DFT results

With rev-vdW-DF2//r²SCAN+rVV10, we obtain for tricarbonyl(cycloheptatriene)molybdenum adsorbed on a-HfO2 slab with 6.7 surface OH per nm² (1.19 nm² of surface per supercell) (remark: not checked against measurements; one patch of a glass that a learned potential made) a molecular ΔE_ads (negative for binding) of -0.99 eV.